First-principles data

- trigonal Pb1 Se3 Te1 Zn3 in No. 156: DFT-r2SCAN electron effective mass 0.89 mₑ
- chalcopyrite CuInSe2 in No. 122: DFT-r2SCAN bulk modulus B0 62 GPa; vs expt.: bulk modulus = 62 GPa (chalcopyrite)
- rhombohedral ordered Ga0.2Al0.8P in No. 160: HSE06+BSE (remark: doubtful: the k-mesh, or the interpolation on it, may be too coarse) Eb^exc of the direct-exciton ground state 0.255 eV, lowest bright exciton energy 2.705 eV
- Ca3SnSe4 in P4/mmm, at 1 GPa: r2SCAN+D3(BJ) calculated lowest direct bandgap 0.463 eV
- orthorhombic Al2 Sr1 in No. 74: DFT-HSE06 mean atomic volume 25.0 Å^3/atom
- Cu2ZrSe3 in C2/m: DFT-PBEsol VRH shear modulus G 23.75 GPa, Young's modulus (Voigt–Reuss–Hill average) 62.15 GPa, highest zone-center phonon frequency of the computed cell 273.4 1/cm, Poisson's ratio νH in the Hill approximation 0.308, longitudinal sound speed in the polycrystalline material 3.718 km s⁻¹, vt (polycrystal) 1.958 km s⁻¹
- trigonal As3 Ga1 In5 Sb3 in No. 156: DFT-r2SCAN cell length a 4.432 angstrom, lattice constant c 21.77 angstrom, ρ 5.534 g/cm³, nearest-neighbor distance averaged over all atoms 2.674 angstrom
- hexagonal Ga1 Zr2 in No. 194: DFT-r2SCAN room-temperature resistivity 61.1 μΩ cm
- monoclinic Nb2 Ta1 Ti1 W4 in No. 12: DFT-PBEsol softest optical mode frequency at q = 0 (negative if unstable) 133.1 1/cm, electron-phonon coupling constant λ 0.574, electron mean free path (EMFP) at 300 K 5.608 nm
- tetragonal Ag2 Si1 Te4 Zn1 in No. 82: PET-OMat-S (machine-learned potential) formation energy -0.20 eV per atom
- TiV3C2N2 in I4/mmm: DFT-r2SCAN ρ 5.839 g/cm³, nearest-neighbor distance averaged over all atoms 2.073 angstrom, cell length a 4.146 angstrom, lattice constant c 8.361 angstrom, mean distance between the vanadium site and the 6 closest atoms 2.077 angstrom
- rhombohedral Ge1 Ni3 Zn3 in No. 166: DFT-PBEsol (remark: doubtful) D(E) averaged from about 0.2 eV below to about 0.2 eV above EF 0.497 states/eV per atom